Relaxed structures from a DFT study of Ge on Al's site at the Sb core of the 30° Shockley partial in AlSb (F-43m)

They can include metastable forms and reference structures, such as a clean host or a free molecule. Learned potentials proposed many of the starting structures, and made any amorphous part.

The defect in the dipole's cell (Al287GeSb288, charge -1), relaxed in r2SCAN:
576
Lattice="23.3494 -21.4254 1.0394 22.1577 21.4254 -0.9375 0 0 17.4789" pbc="T T T"
Sb 13.619 10.245 -0.402
Al 16.16 11.129 -0.265
Al 31.304 11.154 -0.339
Sb 18.735 6.682 -0.215
Sb 26.318 6.674 -0.183
Al 21.264 7.565 -0.18
Al 28.832 7.564 -0.243
Sb 21.241 10.241 -0.193
Sb 28.8 10.238 -0.247
Al 23.767 11.132 -0.188
Sb 16.189 13.811 -0.236
Al 18.729 14.697 -0.157
Al 26.298 14.708 -0.187
Al 18.795 4.006 -0.143
Al 26.39 4.001 -0.123
Sb 23.777 13.809 -0.148
Sb 18.797 17.373 -0.063
Sb 26.353 17.382 -0.089
Al 16.474 0.445 0.021
Al 24.008 0.435 0.037
Al 21.336 18.282 -0.033
Sb 13.987 -0.452 0.103
Al 14.114 -3.111 0.288
Al 29.274 -3.12 0.25
Sb 31.917 -7.566 0.42
Sb 11.62 -4.084 0.437
Sb 34.469 -3.912 0.413
Al 11.656 -6.753 0.475
Al 34.449 -6.617 0.522
Sb 9.141 -7.613 0.626
Al 6.704 -3.093 0.748
Al 37.03 -3.067 0.908
Sb 6.809 -0.422 0.96
Al 4.328 0.471 1.019
Sb 44.879 -0.464 1.185
Al 42.388 0.447 1.241
Sb 4.628 3.136 1.321
Sb 37.195 -0.407 1.366
Al 7.21 3.974 1.404
Sb 7.254 6.665 1.502
Al 37.583 4.079 1.614
Sb 37.627 6.741 1.652
Al 9.802 7.534 1.697
Sb 12.415 3.03 1.837
Sb 35.076 3.26 1.806
Al 32.592 7.626 1.798
Sb 32.573 10.288 1.822
Al 12.35 11.166 1.758
Al 14.941 3.975 1.949
Sb 14.907 6.662 1.865
Sb 30.1 6.683 1.933
Sb 17.434 10.239 1.932
Al 27.546 11.129 1.948
Sb 10.291 -0.653 1.952
Al 30.163 4.006 1.999
Sb 22.534 6.674 2.013
Al 17.443 7.557 1.955
Al 25.055 7.563 2.002
Sb 25.027 10.239 1.992
Al 19.969 11.128 1.989
Sb 19.99 13.806 2.028
Sb 27.542 13.806 1.985
Al 22.52 14.703 2.046
Sb 32.745 -0.455 2.115
Sb 20.078 3.115 2.062
Sb 27.658 3.109 2.065
Al 22.6 3.999 2.076
Sb 22.581 17.379 2.14
Al 25.108 18.295 2.112
Sb 25.309 -0.46 2.215
Al 20.216 0.444 2.224
Al 27.818 0.435 2.177
Sb 17.701 -0.444 2.254
Al 12.684 0.373 2.288
Sb 20.402 -18.298 2.395
Al 22.925 -17.393 2.362
Sb 22.999 -14.716 2.442
Al 22.998 -6.689 2.444
Sb 22.934 -4.016 2.369
Al 17.868 -3.113 2.385
Al 25.455 -3.131 2.376
Al 17.98 -13.805 2.502
Al 25.528 -13.825 2.456
Sb 17.985 -11.134 2.526
Sb 25.554 -11.148 2.482
Al 28.089 -10.269 2.532
Al 20.502 -10.249 2.48
Sb 20.478 -7.576 2.458
Sb 28.08 -7.589 2.498
Al 15.423 -6.691 2.531
Sb 15.364 -4.019 2.469
Sb 30.57 -4.015 2.476
Al 33.095 -3.079 2.528
Al 12.933 -10.258 2.65
Al 30.612 -6.693 2.579
Al 35.057 0.72 2.614
Sb 33.173 -11.19 2.688
Sb 12.912 -7.585 2.662
Sb 35.721 -7.56 2.738
Ge 10.405 -3.163 2.658
Al 7.908 -6.754 2.84
Sb 7.911 -4.077 2.905
Al 38.27 -6.703 2.978
Sb 38.329 -4.023 3.069
Al 40.893 -3.146 3.17
Sb 3.115 -0.449 3.22
Al 8.194 0.403 3.177
Al 0.613 0.454 3.295
Sb 41.146 -0.476 3.405
Al 38.652 0.396 3.505
Sb 8.494 3.066 3.604
Sb 38.807 3.097 3.747
Al 36.368 7.624 3.848
Al 11.067 3.899 3.949
Sb 11.078 6.608 3.919
Al 33.872 4.184 3.999
Sb 33.833 6.824 3.99
Al 13.61 7.545 4.025
Sb 13.618 10.243 3.969
Al 31.315 11.136 4.033
Al 28.838 7.569 4.123
Sb 28.803 10.242 4.123
Al 16.157 11.133 4.105
Sb 16.182 13.819 4.137
Sb 16.254 3.105 4.172
Sb 31.43 3.108 4.17
Al 18.787 3.997 4.228
Al 26.39 3.998 4.243
Sb 18.728 6.673 4.155
Sb 26.324 6.673 4.184
Al 21.258 7.56 4.19
Sb 21.238 10.236 4.175
Al 23.764 11.129 4.181
Sb 23.778 13.806 4.22
Al 18.723 14.699 4.216
Al 26.3 14.702 4.19
Al 31.524 0.411 4.323
Sb 23.879 3.108 4.268
Sb 18.784 17.376 4.317
Sb 26.361 17.379 4.266
Al 21.324 18.283 4.338
Sb 21.528 -0.453 4.398
Sb 29.026 -0.462 4.405
Al 16.408 0.439 4.432
Al 24.035 0.436 4.385
Sb 24.175 -18.291 4.538
Al 21.658 -3.124 4.54
Al 19.15 -17.402 4.596
Al 26.717 -17.393 4.552
Sb 26.791 -14.715 4.642
Al 21.74 -13.826 4.634
Sb 24.267 -7.583 4.638
Al 19.212 -6.687 4.64
Sb 19.146 -4.016 4.566
Sb 26.738 -4.028 4.583
Al 29.262 -3.126 4.626
Sb 13.884 -0.464 4.556
Sb 19.221 -14.722 4.669
Al 29.336 -13.839 4.712
Sb 29.368 -11.153 4.73
Sb 21.759 -11.148 4.661
Al 24.284 -10.259 4.663
Al 16.724 -10.25 4.718
Sb 16.699 -7.581 4.7
Al 26.796 -6.703 4.669
Al 14.111 -3.121 4.653
Sb 14.212 -11.142 4.805
Al 31.908 -10.261 4.848
Sb 31.922 -7.564 4.789
Sb 34.486 -3.911 4.777
Al 11.634 -6.718 4.858
Al 34.456 -6.617 4.887
Sb 11.606 -4.022 4.898
Sb 9.137 -7.622 5.018
Al 6.727 -3.132 5.169
Al 35.11 0.72 5.229
Al 37.068 -3.101 5.256
Sb 6.913 -0.462 5.355
Al 4.407 0.46 5.409
Sb 44.836 -0.459 5.559
Al 42.334 0.448 5.636
Sb 37.421 -0.474 5.712
Sb 4.638 3.132 5.693
Al 7.202 3.998 5.771
Al 37.608 4.082 5.946
Sb 7.253 6.682 5.868
Sb 37.634 6.743 6.007
Sb 35.117 3.237 6.127
Al 9.802 7.54 6.068
Al 12.349 11.169 6.128
Sb 12.398 3.038 6.22
Sb 14.902 6.657 6.239
Al 32.586 7.63 6.204
Sb 32.572 10.288 6.212
Al 14.943 3.969 6.327
Al 30.153 4.009 6.336
Sb 30.094 6.685 6.303
Al 17.44 7.553 6.325
Sb 17.432 10.235 6.298
Al 27.538 11.114 6.322
Sb 20.087 3.113 6.427
Sb 27.65 3.108 6.433
Al 22.607 3.998 6.444
Sb 22.535 6.672 6.38
Al 25.055 7.557 6.369
Sb 25.019 10.23 6.362
Al 19.967 11.123 6.357
Sb 19.99 13.8 6.394
Sb 27.525 13.784 6.365
Al 22.519 14.699 6.414
Sb 32.96 -0.394 6.468
Sb 22.582 17.375 6.5
Al 25.11 18.289 6.477
Sb 17.769 -0.458 6.579
Sb 25.28 -0.465 6.595
Al 20.266 0.444 6.567
Al 27.777 0.434 6.573
Al 22.918 -17.394 6.734
Sb 22.931 -4.019 6.738
Al 17.879 -3.128 6.742
Al 25.451 -3.134 6.747
Sb 20.391 -18.297 6.769
Sb 22.995 -14.716 6.813
Al 25.525 -13.822 6.826
Al 20.502 -10.249 6.848
Sb 20.476 -7.576 6.827
Al 22.996 -6.691 6.814
Sb 15.376 -4.043 6.824
Sb 30.593 -3.992 6.842
Al 12.65 0.412 6.794
Al 17.985 -13.803 6.865
Sb 17.986 -11.134 6.894
Sb 25.555 -11.143 6.852
Al 28.092 -10.262 6.905
Sb 28.089 -7.58 6.869
Al 15.436 -6.712 6.891
Al 30.624 -6.677 6.947
Al 33.125 -3.044 6.886
Al 12.942 -10.293 7
Sb 12.934 -7.632 6.993
Sb 33.173 -11.186 7.058
Sb 35.717 -7.557 7.111
Al 7.878 -6.761 7.23
Al 10.366 -3.239 7.198
Sb 7.871 -4.104 7.333
Al 38.264 -6.699 7.357
Sb 38.31 -4.017 7.464
Al 40.87 -3.134 7.548
Sb 3.109 -0.452 7.562
Al 0.616 0.457 7.633
Al 8.005 0.472 7.64
Sb 41.05 -0.456 7.81
Sb 10.384 -0.65 7.878
Al 38.547 0.477 7.955
Sb 8.465 3.109 7.985
Sb 38.786 3.152 8.13
Al 36.373 7.602 8.214
Al 11.063 3.912 8.336
Al 33.87 4.054 8.343
Sb 11.071 6.617 8.293
Sb 33.859 6.725 8.349
Sb 13.617 10.245 8.337
Al 13.609 7.548 8.397
Al 31.302 11.144 8.409
Sb 16.283 3.11 8.539
Sb 31.393 3.132 8.529
Sb 18.736 6.682 8.523
Al 28.832 7.556 8.497
Sb 21.237 10.238 8.546
Sb 28.798 10.228 8.496
Al 16.158 11.128 8.473
Sb 16.187 13.81 8.502
Al 31.607 0.469 8.612
Sb 23.88 3.106 8.64
Al 18.806 4.008 8.594
Al 26.392 3.998 8.615
Sb 26.317 6.67 8.556
Al 21.265 7.563 8.559
Al 23.762 11.126 8.552
Sb 23.765 13.801 8.593
Al 18.726 14.696 8.58
Al 26.284 14.697 8.565
Sb 29.099 -0.453 8.74
Sb 18.792 17.372 8.672
Sb 26.314 17.37 8.653
Al 21.329 18.281 8.7
Sb 21.519 -0.455 8.776
Al 24.021 0.434 8.766
Al 16.575 0.451 8.771
Sb 24.177 -18.291 8.906
Al 26.718 -17.392 8.923
Sb 19.145 -4.021 8.935
Al 21.656 -3.126 8.91
Sb 14.118 -0.49 8.858
Al 19.147 -17.393 8.972
Sb 19.216 -14.714 9.041
Sb 26.791 -14.714 9.009
Al 21.737 -13.821 9.004
Sb 21.759 -11.144 9.032
Al 24.284 -10.255 9.033
Sb 24.269 -7.578 9.007
Al 19.208 -6.693 9.011
Al 26.8 -6.696 9.037
Sb 26.744 -4.019 8.951
Al 14.147 -3.169 9.027
Al 29.273 -3.121 8.989
Al 29.337 -13.846 9.091
Sb 29.367 -11.158 9.104
Al 16.719 -10.261 9.088
Sb 16.697 -7.591 9.073
Sb 14.207 -11.159 9.174
Al 31.906 -10.261 9.219
Sb 31.917 -7.564 9.16
Al 11.692 -6.861 9.225
Sb 11.715 -4.233 9.231
Sb 34.469 -3.911 9.152
Al 34.449 -6.616 9.26
Sb 9.144 -7.627 9.388
Al 6.66 -3.13 9.541
Al 37.031 -3.066 9.646
Sb 6.725 -0.45 9.77
Al 4.267 0.477 9.809
Sb 44.862 -0.463 9.902
Al 42.375 0.45 9.967
Sb 37.195 -0.405 10.102
Sb 4.615 3.138 10.075
Al 7.195 3.984 10.179
Sb 7.248 6.672 10.254
Al 37.582 4.082 10.353
Sb 37.624 6.744 10.393
Al 9.798 7.539 10.447
Sb 35.075 3.259 10.545
Al 32.591 7.617 10.539
Al 12.349 11.168 10.498
Sb 12.448 3.063 10.573
Sb 14.918 6.677 10.605
Sb 32.576 10.275 10.565
Al 14.975 3.996 10.691
Al 30.162 4.001 10.739
Sb 30.099 6.677 10.674
Al 17.452 7.566 10.695
Al 25.056 7.56 10.742
Sb 17.435 10.244 10.671
Sb 25.022 10.233 10.732
Al 19.968 11.129 10.728
Al 27.54 11.12 10.689
Sb 27.534 13.79 10.728
Sb 20.091 3.116 10.799
Sb 27.656 3.106 10.805
Al 22.609 4.002 10.814
Sb 22.536 6.675 10.751
Sb 19.982 13.805 10.768
Al 22.509 14.698 10.787
Sb 10.45 -0.682 10.863
Sb 32.743 -0.454 10.856
Al 27.816 0.433 10.917
Sb 22.555 17.373 10.88
Al 25.076 18.286 10.859
Sb 17.793 -0.456 10.983
Sb 25.307 -0.46 10.956
Al 12.849 0.434 10.999
Al 20.28 0.448 10.958
Sb 20.397 -18.296 11.134
Al 22.919 -17.39 11.101
Sb 22.931 -4.015 11.109
Al 17.896 -3.128 11.122
Al 25.453 -3.131 11.116
Sb 22.995 -14.713 11.181
Al 17.978 -13.805 11.242
Al 25.525 -13.823 11.196
Sb 25.551 -11.146 11.222
Al 20.499 -10.248 11.22
Sb 20.475 -7.575 11.199
Sb 28.078 -7.588 11.24
Al 22.996 -6.689 11.184
Sb 15.402 -4.045 11.21
Sb 30.568 -4.014 11.217
Sb 17.982 -11.134 11.268
Al 28.087 -10.268 11.277
Al 15.44 -6.715 11.268
Al 30.61 -6.692 11.32
Al 33.095 -3.079 11.268
Sb 33.172 -11.186 11.43
Al 12.953 -10.319 11.389
Sb 12.954 -7.67 11.403
Al 10.434 -3.307 11.394
Al 35.057 0.719 11.354
Sb 35.721 -7.558 11.477
Al 7.886 -6.738 11.59
Al 38.27 -6.702 11.716
Sb 7.9 -4.078 11.672
Sb 38.329 -4.023 11.807
Al 40.893 -3.145 11.909
Al 8.174 0.388 11.923
Sb 3.022 -0.458 11.963
Al 0.547 0.461 12.03
Sb 41.144 -0.475 12.14
Al 38.65 0.398 12.242
Sb 8.52 3.046 12.345
Sb 38.803 3.1 12.488
Al 36.371 7.619 12.6
Al 11.095 3.896 12.705
Al 33.872 4.181 12.74
Sb 11.083 6.606 12.656
Sb 33.834 6.82 12.731
Sb 13.618 10.247 12.707
Al 13.614 7.55 12.766
Al 16.157 11.136 12.845
Al 31.314 11.141 12.77
Sb 16.281 3.115 12.91
Sb 31.43 3.107 12.912
Sb 18.737 6.682 12.894
Sb 26.324 6.672 12.924
Al 21.265 7.564 12.929
Al 28.838 7.568 12.863
Sb 21.239 10.239 12.915
Sb 28.804 10.238 12.862
Al 23.763 11.129 12.921
Sb 16.179 13.82 12.877
Al 26.289 14.702 12.925
Sb 23.88 3.108 13.011
Al 18.805 4.007 12.965
Al 26.39 3.998 12.984
Sb 23.771 13.803 12.959
Al 18.72 14.699 12.957
Sb 26.333 17.375 13.008
Sb 29.023 -0.462 13.148
Al 16.51 0.449 13.135
Al 24.042 0.437 13.133
Al 31.522 0.41 13.065
Sb 18.779 17.376 13.06
Al 21.316 18.282 13.085
Sb 14.034 -0.468 13.228
Sb 21.538 -0.452 13.156
Sb 24.161 -18.289 13.28
Al 19.146 -17.4 13.337
Al 26.704 -17.386 13.302
Sb 19.15 -4.016 13.32
Sb 26.734 -4.026 13.325
Al 21.661 -3.123 13.287
Sb 19.218 -14.719 13.411
Sb 26.785 -14.71 13.383
Al 21.736 -13.823 13.375
Sb 21.755 -11.145 13.403
Al 24.281 -10.257 13.403
Sb 24.264 -7.581 13.379
Al 19.213 -6.687 13.386
Al 26.794 -6.701 13.41
Al 14.123 -3.143 13.377
Al 29.26 -3.125 13.367
Al 29.334 -13.845 13.468
Sb 29.367 -11.156 13.475
Al 16.724 -10.25 13.465
Sb 16.701 -7.581 13.453
Sb 31.921 -7.564 13.529
Sb 34.486 -3.91 13.517
Sb 14.216 -11.15 13.569
Al 31.907 -10.261 13.591
Al 11.676 -6.775 13.576
Al 34.456 -6.617 13.628
Sb 11.666 -4.127 13.595
Sb 9.151 -7.622 13.746
Al 6.683 -3.117 13.884
Al 37.07 -3.101 13.996
Al 35.114 0.718 13.97
Sb 6.787 -0.442 14.071
Al 4.316 0.468 14.127
Sb 44.811 -0.461 14.309
Al 42.317 0.447 14.381
Sb 4.63 3.131 14.431
Sb 37.427 -0.474 14.454
Al 7.219 3.951 14.527
Sb 7.258 6.648 14.611
Al 37.608 4.082 14.692
Sb 37.634 6.743 14.76
Al 9.803 7.53 14.808
Sb 10.293 -0.594 14.925
Sb 12.445 3.048 14.949
Sb 35.118 3.236 14.868
Al 32.586 7.633 14.943
Sb 32.573 10.291 14.949
Al 12.348 11.167 14.868
Sb 14.917 6.675 14.974
Sb 30.094 6.687 15.044
Sb 17.438 10.244 15.039
Al 14.961 3.992 15.06
Al 30.153 4.01 15.077
Sb 22.537 6.675 15.121
Al 17.45 7.565 15.063
Al 25.057 7.561 15.109
Sb 25.024 10.235 15.101
Al 19.971 11.128 15.098
Al 27.542 11.125 15.056
Sb 19.991 13.804 15.135
Sb 27.537 13.797 15.093
Sb 32.961 -0.394 15.208
Sb 20.087 3.117 15.172
Sb 27.649 3.109 15.175
Al 22.607 4.001 15.186
Al 22.519 14.701 15.154
Sb 22.582 17.375 15.246
Al 25.109 18.289 15.22
Sb 25.277 -0.463 15.347
Sb 17.763 -0.449 15.342
Al 20.261 0.447 15.322
Al 27.775 0.436 15.318
Al 12.675 0.386 15.366
Sb 20.384 -18.298 15.509
Al 22.909 -17.391 15.476
Sb 22.929 -4.016 15.486
Al 17.873 -3.12 15.494
Al 25.449 -3.132 15.49
Sb 22.991 -14.714 15.553
Al 17.984 -13.801 15.61
Al 25.522 -13.819 15.568
Sb 17.984 -11.131 15.642
Sb 25.554 -11.141 15.591
Al 28.091 -10.261 15.646
Al 20.501 -10.247 15.593
Sb 20.474 -7.574 15.575
Sb 28.089 -7.578 15.608
Al 15.431 -6.694 15.639
Al 22.994 -6.689 15.558
Sb 15.367 -4.024 15.579
Sb 30.594 -3.992 15.581
Al 33.126 -3.044 15.626
Al 30.624 -6.676 15.687
Al 10.369 -3.094 15.731
Sb 33.173 -11.193 15.797
Al 12.941 -10.278 15.762
Sb 12.931 -7.616 15.762
Sb 35.716 -7.559 15.851
Al 7.887 -6.724 15.943
Sb 7.904 -4.066 16.026
Al 38.263 -6.7 16.099
Sb 38.31 -4.018 16.206
Al 40.87 -3.135 16.293
Sb 3.081 -0.454 16.305
Al 8.229 0.374 16.279
Al 0.599 0.458 16.381
Sb 41.052 -0.458 16.564
Al 38.549 0.473 16.702
Sb 8.507 3.045 16.722
Sb 38.787 3.148 16.872
Sb 11.081 6.607 17.027
Al 36.369 7.614 16.964
Al 11.076 3.898 17.058
Al 33.871 4.057 17.084
Sb 33.859 6.729 17.089
Al 13.611 7.548 17.134
Sb 16.271 3.113 17.279
Sb 31.395 3.134 17.269
Al 31.61 0.471 17.351
Sb 23.877 3.108 17.383
Sb 21.499 -0.451 17.535
Sb 29.102 -0.452 17.481
Sb 24.175 -18.29 17.642
Al 19.147 -17.394 17.715
Al 26.717 -17.389 17.658
Sb 26.791 -14.712 17.747
Al 21.738 -13.822 17.747
Sb 24.272 -7.579 17.747
Sb 19.136 -4.012 17.687
Sb 26.746 -4.018 17.691
Al 21.649 -3.122 17.656
Sb 19.218 -14.716 17.783
Al 29.341 -13.852 17.823
Sb 29.369 -11.162 17.839
Sb 21.761 -11.145 17.772
Al 24.286 -10.255 17.774
Al 16.716 -10.25 17.834
Sb 16.688 -7.577 17.821
Al 19.203 -6.685 17.757
Al 26.801 -6.695 17.777
Sb 14.202 -11.142 17.934
Al 31.907 -10.264 17.956
